Computed values

Formula  Case  Functional  Interatomic distance d_H–Be from the defect H, averaged over 3 adjacent Be atoms [Å]
alpha-BeO  interstitial hydrogen atom, -1 charge state, C_3v configuration  PBEsol at r2SCAN's lattice  1.443